DFT results

crystal	space group	case	functional	remark	result
vitreous Sc2O3	-	reaction Sc-O + H2O → Sc-OH + H-O of one molecule with one Sc-O bond, at one 2.11 Å bond picked for a low transition state and for a low product, with the attacked Sc bonded to 6 O, and the leaving O to 4 Sc at angles of 101°, 104° and 113° to the bond	r²SCAN+rVV10	this method missed its lab check on reaction energies; a learned potential made the glass; other bonds change too; the search is unsure in glasses with a metal; the attacked bond doesn't fully break	energy change on reaction, starting from the free gas and the gas-free glass (negative when favoured) -0.97 eV
Al–I bond cleavage in Al(acac)I* giving Al(acac)* + I* on IrAl(110) with Al/Ir termination	-	acac: acetylacetonate	RPBE//rev-vdW-DF2	this method puts whole depositions too far uphill	ΔE of reaction with adsorbates at infinite separation -1.14 eV
D022 Al3Hf	-	r2SCAN structure	r²SCAN + spin-orbit coupling + Boltzmann transport with a constant mean free path	the same calculation in r2SCAN missed its lab check	apparent carrier concentration from the magnitude of the mean Hall coefficient at 295 K 2.61 ×10²² cm⁻³; Hall-effect mobility at 295 K per nm of carrier mean free path 1.55 cm²/Vs
oxygen interstitial close to the amorphous HfO2/amorphous In3GaZn2O8 interface	-	5.8 Å into the amorphous In3GaZn2O8 from interface 2, bonded to 1 O at charge +2, bonded to 1 Ga + 2 In + 1 Zn at charge -2	HSE	one site in one model; the defect moves or rebonds away from this site	total spin magnetisation in charge state +2 2 μB; d(O–O), shortest bond of the O atom, q = +2 1.191 Å; intrinsic atomic orbital charge, O atom, q = +2 0.05 e; largest atomic Hirshfeld spin population, on O, charge state +2 0.96 μB
ordered Hf0.5Zr0.5O2	Pc, monoclinic	Pt in an interstitial position, an ordered alloy, in the lowest form on its migration path	HSE	a rival form or path lies close; not checked against measurements	P_min (q = +2, E_F at VBM), lowest principal value of the elastic dipole tensor P_ij (P > 0 for expansion) 20.7 eV; second-largest principal value of the elastic dipole tensor P_ij at q = +2 with the Fermi level at the valence band edge (positive sign for expansion) 23.6 eV; largest principal value of the elastic dipole tensor in charge state +2 with the Fermi level at the VBM (positive for lattice expansion) 43.8 eV
amorphous InGaZnO4	-	O atom (bonded to 2 Ga and 1 Zn; 3.63 Å from the defect) at interstitial H (charge -1; as a hydroxyl; nearest metals Zn at 2.4 Å, Zn at 2.5 Å, Zn at 2.6 Å, In at 2.6 Å and Ga at 2.8 Å)	r²SCAN	not checked against measurements; a learned potential made the glass; it may ionize in a larger cell; metals trap two of the electrons, and in HSE06 such forms are almost never as stable as charge +1; without the cell's charged background, about 0.2 eV higher per unit of positive charge; with the core hole its sign may differ	O 1s BE shift (initial state only) vs. mean O BE of the defect-free film 0.00 eV; initial-state O 1s core-level binding energy shift relative to the same atom in the defect-free structure 0.09 eV
(CH3)3CN-covered N-terminated ε-TaN(10-11) surface	-	1.12 nm² cell	r²SCAN+rVV10//rev-vdW-DF2	not checked against measurements	E_f/adsorbate (mean) at 0.9 per nm², gas references CH4, NH3 and H2 0.74 eV; E_f/adsorbate (mean) at 1.8 per nm², gas references CH4, NH3 and H2 0.80 eV; E_f/adsorbate (mean) at 2.7 per nm², gas references CH4, NH3 and H2 0.91 eV; E_f/adsorbate (mean) at 3.6 per nm², gas references CH4, NH3 and H2 0.99 eV
Si(100)-(2×1):H surface (one H per dimer atom) after substitution of Br for H at 3.4 sites/nm²	-	recoil ejection of Br from the surface, kick along the outward normal to the Br atom, which has 1 Br-Si bond to the surface and is outermost, 1.18 nm² cell at 0 K, one trajectory after a recoil of 5.018 eV	r²SCAN molecular dynamics	-	bromine height increase Δh at 16.19 fs 0.54 Å; bromine height increase Δh at 31.59 fs 1.00 Å; bromine height increase Δh at 53.59 fs 1.54 Å; bromine height increase Δh at 77.79 fs 2.01 Å; bromine height increase Δh at 110.79 fs 2.51 Å
a-Al2O3 with a surface OH coverage of 7.2 per nm²	-	tricarbonyl(trimethylenemethane)ruthenium adsorbed on a full inhibitor layer of ethanol (bound by EtOH + OH* → C2H5O* + H2O; 5.4 per nm²), less one molecule per cell,, 1.11 nm² cell, gas at 10 Pa	transition-state theory on rev-vdW-DF2//r²SCAN+rVV10	not checked against measurements; one patch of a glass that a learned potential made; the slab has a lower form; with estimated vibrations	log10 θ_mol,eq (fractional, non-reactive) at 250 °C -8.0
Ruddlesden-Popper Sr2TiO4 in which potassium occupies 2 of the Sr sites and tantalum occupies 2 of the Ti sites in each 4-formula-unit cell	-	lowest arrangement found, stress-free, space group P4mm, the ideal Ruddlesden-Popper cell's axes a ≤ b, single domain at 0 K and fixed strain	DFT-LDA	the same calculation in r2SCAN+rVV10 missed its lab check; functionals disagree on whether it's polar; the cell is polar, so this may be a frozen ferroelectric's response; its symmetry isn't settled	b-axis relative permittivity between −1 and +1 MV/cm 104; P(1 MV/cm) − P(0) along b 9.14 μC/cm²; charged energy density for a b-axis field of 1 MV/cm 3.30 J/cm³
•Si≡C3 center with O added close to the SiO2/4H-SiC{0001} interface	-	0.8 Å into the 4H-SiC from interface 1, the Si face, (0001), of 4H-SiC against SiO2	HISS	one site in one model; the site was built around H, so may be tight; a lower structure may be missing; the passivant also bonds to other atoms; not checked against measurements	defect passivation energy (products minus reactants) for a molecular O2 reservoir, with E_F midway between the VBM and CBM of 4H-SiC -2.71 eV; passivation reaction energy (negative if exothermic) from H2O, releasing H2 (Fermi level at mid-gap of 4H-SiC) 0.04 eV
SiO2 on Si(110)	-	Si atom (bonded to 1 H at 1.58 Å, 1 O at 1.64 Å and 2 Si at 2.32 to 2.37 Å; bonded to the added H; 0.7 Å into the Si from the interface) at interstitial H (charge +1; 1.2 Å into the Si from the interface) in a stack	HSE06 ΔSCF	atoms' shifts narrowly missed their lab check; one small model of the interface; includes a wider rearrangement of the stack; the frozen core made Si's shifts 12% too large in test molecules	Si 2p core-level shift (CLS) referenced to the same atom in the defect-free cell 1.32 eV
gaseous LaO(OH)	-	name: hydroxooxolanthanum	ωB97X-D3(BJ)	-	vibrational wavenumber in the harmonic approximation (mode 1 out of 6, lowest first) 148 cm⁻¹; vibrational wavenumber in the harmonic approximation (mode 2 out of 6, lowest first) 390 cm⁻¹; vibrational wavenumber in the harmonic approximation (mode 3 out of 6, lowest first) 466 cm⁻¹; vibrational wavenumber in the harmonic approximation (mode 4 out of 6, lowest first) 526 cm⁻¹; vibrational wavenumber in the harmonic approximation (mode 5 out of 6, lowest first) 796 cm⁻¹; vibrational wavenumber in the harmonic approximation (mode 6 out of 6, lowest first) 3953 cm⁻¹
the first intermediate in the aqueous cleavage of the Si-Si bond of Si(OH)3-SiH2OH (a cluster model of silicon) by HF	-	3 further explicit waters, etchant at 1 mol/L, associative path; at this point: adduct	B3LYP-D4/C-PCM	-	Si-Si bond distance (bond to the leaving group) 2.344 Å; silicon–fluorine distance in the new bond 1.783 Å; ∠(new ligand–central atom–leaving group) 83 deg
gas-phase DEA reaction GaCl3(AsH3) + e⁻ → GaCl2(AsH3)⁻ + Cl	-	-	ωB97M-V//ωB97X-D3(BJ)	not checked against measurements	thermochemical threshold E_th(0 K) 1.34 eV
gaseous ZnF(NH2)⁺	-	doublet, cation of: amidofluorozinc	ωB97X-D3(BJ)	-	Zn-F internuclear distance 1.710 Å; Zn-N internuclear distance 1.922 Å; θ(F–Zn–N) 180 deg
4H-SiC	P63mc	Mg on Si's site, on the quasi-cubic site of Si, net spin 1 μB at charge -1 and 0 μB at charge -2	r²SCAN	this method missed its lab check	transition level ε(−/2−) measured from the VBM 0.88 eV; transition level ε(−/2−) measured down from the CBM 1.73 eV
clean Ru(0001) surface after uptake of 1.3 S atoms/nm²	-	reaction H2S(g) → S(surface) + H2(g), 0.76 nm² cell	RPBE//r²SCAN+rVV10	r2SCAN+rVV10 missed its lab check	avg. reaction energy, zero to current coverage -2.16 eV
vitreous Hf2Si2O5N2	-	reaction Si-N + H2O → Si-OH + H-N of one molecule with one Si-N bond, at one 1.69 Å bond picked as typical, with the attacked Si bonded to 2 O and 2 N, and the leaving N to 3 Si at angles of 120° and 151° to the bond	PBE0-D3(BJ) on r²SCAN+rVV10 geometries	a learned potential made the glass; the attacked bond doesn't fully break	theoretical E_g (Γ point, TS) 4.93 eV; theoretical Γ-point band gap of the product supercell 4.97 eV
amorphous In-Ga-Zn oxide (In:Ga:Zn = 1:1:2)	-	O atom (neighbours Zn at 1.95 Å (which has 5 O), Zn at 1.98 Å (4 O), In at 2.13 Å (4 O), Zn at 2.13 Å (4 O); 3.34 Å from the defect) at an O vacancy (charge +1; the missing O was bonded to 2 In and 2 Zn; nearest metals Zn at 1.9 Å, In at 2.0 Å, In at 2.5 Å, Zn at 3.0 Å and Ga at 3.4 Å)	r²SCAN	a learned potential made the glass; this form is never the stable one in HSE06	local s spin magnetization inside the PAW sphere 0.005 electrons; atomic p spin population (PAW sphere) 0.066 electrons
rutile TiO2 with 1 Al for Ti and 1 F for O in 8 formula units	-	lowest arrangement found, (110) film at +2% biaxial strain, space group P1, the ideal rutile cell's axes a ≤ b, single domain at 0 K and fixed strain	DFT-LDA	the same calculation in r2SCAN+rVV10 missed its lab check; the cell is polar, so this may be a frozen ferroelectric's response; undoped rutile TiO2 comes out much too soft	lowest principal static k-value 69.7; middle principal value of the diagonalised static permittivity tensor 164; max. principal static k-value 293
dissociation of adsorbed AlHI into AlI* and H* on Al-terminated Al3Ti(110)	-	-	RPBE//rev-vdW-DF2	-	energy barrier for the surface reaction from the adsorbed initial state 0.35 eV
dissociative electron attachment to gas-phase WCl5(OH2) producing WCl5⁻ and H2O	-	-	PBE0-D3(BJ)//ωB97X-D3(BJ)	not checked against measurements	thermochemical threshold E_th(0 K) -2.71 eV
In-Ga-Zn oxide (amorphous, 3:2:1 metal atomic ratio)	-	O atom (bonded to 3 In and 1 Ga; 3.97 Å from the defect) at interstitial H (charge +1; as a hydroxyl; nearest metals Zn at 2.4 Å, Ga at 2.5 Å, In at 2.6 Å, In at 2.9 Å and Ga at 3.0 Å)	LAK on r²SCAN geometries	such values missed their lab check; a learned potential made the glass	¹⁷O C_Q -1.63 MHz